DFT results

compound	symmetry	system	functional	remark	top zone-centre optical mode [cm-1]
LuHBr	R-3m	on the lattice of LuHCl	rVV10	without LO-TO splitting	1174
TaW7	P4/mmm, No. 123	-	HSE	without LO-TO splitting	225
PbSn4S5	R-3m	-	MACE-MPA-0 (machine-learned potential)	without LO-TO splitting	234
Ti3TaNb2W3Al3	Imm2, No. 44	-1% biaxial strain in the (001) plane	r²SCAN	without LO-TO splitting	347
MgNb2O5	Cmcm, No. 63	-	GGA-PBEsol	without LO-TO splitting	736
Sn2Cd3S2Te3	R-3m, No. 166	-	PET-MAD-S 1.6 (machine-learned potential)	doubtful: the cell's symmetry or starting geometry may have kept it from a lower structure; without LO-TO splitting	193
RbAlBr6	P1	-	r²SCAN	without LO-TO splitting	409
1T-platinum diselenide	-	+1% uniaxial strain along [11-20]	HSE06+D3(BJ)	doubtful: it relaxed to a cell whose proportions differ from the given one's by over 8%; without LO-TO splitting	240
Ge6SiC	P3m1, No. 156	-1.5% biaxial strain in the (0001) plane	r²SCAN	without LO-TO splitting	647
ZrAuCu4	F-43m, No. 216	+1.6% biaxial strain in the (111) plane, other dimensions held	r²SCAN	without LO-TO splitting	307
ZrNb2Se4Te2	P3m1, No. 156	-	r2SCAN+D3(BJ)	without LO-TO splitting	290
YAl2N3	Imm2, No. 44	-	GGA-PBEsol	without LO-TO splitting	693
TaRh2B4	Immm, No. 71	+1.5% uniaxial strain along [001], other dimensions held	SevenNet-0 (machine-learned potential)	doubtful: it relaxed to a cell whose proportions differ from the given one's by over 8%; without LO-TO splitting	586
ordered Mg0.4Cd0.4Hg0.2Te	Imm2, No. 44	+1.6% biaxial strain in the (100) plane, other dimensions held	r²SCAN	without LO-TO splitting	239
Nb3Au2	I4/mmm, No. 139	-1.2% biaxial strain in the (001) plane	r²SCAN	without LO-TO splitting	248
ordered PbS0.5Se0.25Te0.25	P4mm, No. 99	-	LDA	without LO-TO splitting	204